DFT results

| Formula | Symmetry | Case | Method | Remark | Result |
|---|---|---|---|---|---|
| AgCu$_2$AsTe$_4$ | I$\bar{4}$2m, No. 121 | - | rev-vdW-DF2 | without LO-TO splitting | top zone-centre optical mode 181 cm⁻¹ |
| Sc$_8$Zr$_2$LiZn | I4/mmm, No. 139 | - | HSEsol | - | calculated band gap E$_g$ 0.00 eV |
| Rb$_3$LuBr$_6$ | R$\bar{3}$, No. 148 | - | HSE06 | - | calculated band gap E$_g$ 5.58 eV |
| TiCoSi | P$\bar{6}$2m, No. 189 | - | MACE-MPA-0 (machine-learned potential) | - | formation energy from the elements -0.80 eV per atom |
| Ni3In | Pm-3m | +1% uniaxial strain along [110] | r²SCAN | - | density of states within about 0.2 eV of the Fermi energy 0.691 states/eV per atom; mean carrier speed at the Fermi energy 2.944 10⁵ m/s; degree of spin polarisation around E$_F$ -64.07 %; highest spin moment of any atom 0.363 Bohr magnetons; strain energy 0.781 meV atom⁻¹; uniaxial normal stress (compression negative) 1.944 GPa |
| Cr$_4$Zn | I4/m, No. 87 | - | r2SCAN+rVV10 | doubtful: it includes the strain energy of another functional's geometry | formation energy from the elements 0.36 eV per atom |
| Ge13C | I-4m2 | -2% biaxial strain in the (001) plane | r²SCAN | - | density of states within about 0.4 eV of the Fermi energy 0.070 states/eV per atom; strain energy 8.380 meV atom⁻¹; mean in-plane normal stress in the tension-positive convention -3.268 GPa |
| Au$_7$Cu | Fm$\bar{3}$m, No. 225 | - | MACE-MPA-0 (machine-learned potential) | - | longitudinal wave velocity of the polycrystalline aggregate 3.078 km/s; shear sound speed (polycrystalline) 1.139 km/s; elastic Debye temperature θ$_D$ 148.3 K |